First-principles data

compound; symmetry; case; theory; result; expt.
B1 Br1 Cl1 I1; P21/m, no. 11; -; HSE06+BSE; "E_B of the lowest-lying direct exciton 2.718 eV; spectral position of the lowest-energy bright exciton 2.953 eV"; -
cubic SrF2; Fm-3m; -; HSE06+BSE; "E_B of the lowest-lying direct exciton 1.395 eV; spectral position of the lowest-energy bright exciton 7.711 eV; real part of the complex refractive index at 589 nm with excitonic effects 1.496"; refractive index = 1.4316 (high-frequency electronic limit, n infinity)
monoclinic AlNbO4; -; under biaxial strain of +2% in the (001) plane; HSE06+BSE; "E_B of the lowest-lying direct exciton 1.188 eV; spectral position of the lowest-energy bright exciton 4.355 eV; real part of the complex refractive index at 589 nm with excitonic effects 2.096"; -
As1 F5 Na2; I4mm, no. 107; -; G0W0+BSE; "E_B of the lowest-lying direct exciton 2.289 eV; spectral position of the lowest-energy bright exciton 6.277 eV; real part of the complex refractive index at 589 nm with excitonic effects 1.523"; -